Calculated properties

## GaInSSe [R3m], 2D slab, layer number N = 1
PBE+D3(BJ) results
computed smallest direct gap: 2.008 eV

## VWS3Se [P3m1], selenium-site bismuth (Bi_Se), substitution level 1/4
PBE+D3(BJ) results
remark: doubtful
density of states within about 0.4 eV of the Fermi level: 0.518 states/eV per atom
spin polarisation near the Fermi level: -7.88 %
net spin moment of the cell: 1.122 μB